DFT results

Within LAK with a full core hole on r2SCAN geometries, an O atom (neighbours Zn at 1.95 Å (which has 4 O), In at 2.05 Å (5 O), In at 2.11 Å (6 O)) in amorphous indium-zinc oxide (1:1 In:Zn) (defect-free, quenched sample 1, 1 eV broadening, energy scale calibrated to ZnO's measured peak) (remark: not checked against measurements; a learned potential made the glass) is found to have a peak cross-section of the O K-edge absorption (1st of 3 peaks) of 0.93 Mb, a peak cross-section of the O K-edge absorption (2nd of 3 peaks) of 0.75 Mb and a peak cross-section of the O K-edge absorption (3rd of 3 peaks) of 0.49 Mb.
An O atom (neighbours In at 2.07 Å (which has 5 O), In at 2.10 Å (6 O), In at 2.16 Å (6 O)) in amorphous In-Ga-Zn-O (In:Ga:Zn = 10:1:1) (defect-free, quenched sample 2, 1 eV broadening, energy scale calibrated to ZnO's measured peak) was studied in r2SCAN with a full core hole (remark: not checked against measurements; a learned potential made the glass), where its peak cross-section of the O K-edge absorption (1st of 3 peaks) equals 1.03 Mb, its peak cross-section of the O K-edge absorption (2nd of 3 peaks) equals 0.81 Mb and its peak cross-section of the O K-edge absorption (3rd of 3 peaks) equals 0.63 Mb.
Within LAK with a full core hole on r2SCAN geometries, the mean spectrum of 32 random O atoms in amorphous In-Ga-Zn-O (In:Ga:Zn = 3:1:1) (defect-free, 1 eV broadening, energy scale calibrated to ZnO's measured peak) (remark: not checked against measurements; a learned potential made the glass) is found to have a peak cross-section of the O K-edge absorption (1st of 2 peaks) of 0.89 Mb and a peak cross-section of the O K-edge absorption (2nd of 2 peaks) of 0.72 Mb.
An O atom (neighbours Ga at 1.81 Å (which has 4 O), Zn at 1.87 Å (4 O), In at 2.27 Å (6 O)) in amorphous In-Ga-Zn-O (In:Ga:Zn = 3:1:2) (defect-free, quenched sample 3, rearranged to a lower form, 1 eV broadening, energy scale calibrated to ZnO's measured peak) was studied in r2SCAN with half a core hole (remark: not checked against measurements; a learned potential made the glass), where its peak cross-section of the O K-edge absorption (1st of 3 peaks) equals 0.84 Mb, its peak cross-section of the O K-edge absorption (2nd of 3 peaks) equals 1.04 Mb and its peak cross-section of the O K-edge absorption (3rd of 3 peaks) equals 0.64 Mb.
Within LAK with a full core hole on r2SCAN geometries, an O atom (neighbours Ga at 1.89 Å (which has 4 O), Ga at 1.92 Å (4 O), In at 2.20 Å (5 O), Zn at 2.20 Å (5 O); 2.54 Å from the defect) at an O vacancy (charge +2; the missing O was bonded to 3 In and 1 Ga; nearest metals Ga at 2.2 Å, In at 2.2 Å, In at 2.3 Å, In at 2.6 Å and Ga at 3.4 Å) in amorphous InGaZnO₄ (1 eV broadening, energy scale calibrated to ZnO's measured peak) (remark: not checked against measurements; a learned potential made the glass) is found to have a peak cross-section of the O K-edge absorption (1st of 4 peaks) of 1.09 Mb, a peak cross-section of the O K-edge absorption (2nd of 4 peaks) of 0.84 Mb, a peak cross-section of the O K-edge absorption (3rd of 4 peaks) of 0.56 Mb and a peak cross-section of the O K-edge absorption (4th of 4 peaks) of 0.46 Mb.
Within LAK with a full core hole on r2SCAN geometries, an O atom (neighbours Ga at 1.89 Å (which has 4 O), Ga at 1.90 Å (4 O), Ga at 1.91 Å (4 O)) in amorphous In-Ga-Zn-O (In:Ga:Zn = 1:3:6) (defect-free, quenched sample 4, 1 eV broadening, energy scale calibrated to ZnO's measured peak) (remark: not checked against measurements; a learned potential made the glass) is found to have a peak cross-section of the O K-edge absorption (the only peak) of 1.23 Mb.
An O atom (neighbours Ga at 1.84 Å (which has 4 O), In at 2.11 Å (5 O), In at 2.16 Å (5 O)) in amorphous In-Ga-Zn oxide (In:Ga:Zn = 2:2:1) (defect-free, quenched sample 4, 1 eV broadening, energy scale calibrated to ZnO's measured peak) was studied in r2SCAN with a full core hole (remark: not checked against measurements; a learned potential made the glass), where its peak cross-section of the O K-edge absorption (1st of 2 peaks) equals 0.85 Mb and its peak cross-section of the O K-edge absorption (2nd of 2 peaks) equals 0.97 Mb.
Within r2SCAN with a full core hole, an O atom (of a hydroxyl; neighbours Zn at 2.04 Å (which has 5 O), Zn at 2.05 Å (4 O), In at 2.14 Å (5 O); H at 0.991 Å; 0.99 Å from the defect) at interstitial H (charge +1; as a hydroxyl; nearest metals In at 2.5 Å, Zn at 2.5 Å, Zn at 2.5 Å, Zn at 2.7 Å and In at 2.8 Å) in amorphous In-Ga-Zn-O (In:Ga:Zn = 1:1:4) (1 eV broadening, energy scale calibrated to ZnO's measured peak) (remark: not checked against measurements; a learned potential made the glass; includes a lasting rearrangement of the glass) is found to have a peak cross-section of the O K-edge absorption (1st of 2 peaks) of 1.26 Mb and a peak cross-section of the O K-edge absorption (2nd of 2 peaks) of 1.33 Mb.